Compound, Symmetry, System, Method, Remark, Substitution energy [eV]
Ta2Si, I4/mcm, "Li substituting for Si, 1 in 8", AM05, doubtful: it includes the strain energy of another functional's geometry, 2.88